DFT results

La9Ru4In5 (space group I4/mmm), neutral Ru interstitial, 36-atom cell, from the pure elements by HSE06 (remark: doubtful: it includes the strain energy of another functional's geometry) → E_f 0.68 eV
ZrAuZn2 (space group F-43m), (110) surface, 6.8 Å film by HSE06 → work function φ 4.19 eV
vacancy-ordered double perovskite Rb2PdI6, barium replacing rubidium, 1 in 8 by r²SCAN (remark: doubtful) → substitution energy -2.78 eV
Mg2TiSiN4 (space group Pmn21), neutral Cu interstitial, 32-atom cell, from the pure elements by r²SCAN+rVV10 → E_f 4.83 eV
monoclinic Na3LiRu4O8 (space group C2/m, #12) by r²SCAN → average nearest-neighbor distance around Li (CN = 6) 2.064 Å, average nearest-neighbor distance around Na (CN = 6) 2.176 Å
monoclinic Ga2AlP3(010) (space group Cc, #9), 5.8 Å film by LDA (remark: doubtful: it includes the strain energy of another functional's geometry) → E_surf 1.13 J/m^2
CuBC4N4 (space group P-43m), Ni substituting for C, 1 in 16 by PBEsol+DMFT → highest long-lived on-site d-electron moment in the paramagnetic (PM) phase 0.020 μ_B, largest equal-time local magnetic moment of any d shell 0.949 μ_B
trigonal SnSi3C2Ge2 (space group P3m1, #156), bismuth replacing silicon (next to 3 C and 1 Ge), 1 in 12 by SevenNet-0 (machine-learned potential) → substitution energy 0.70 eV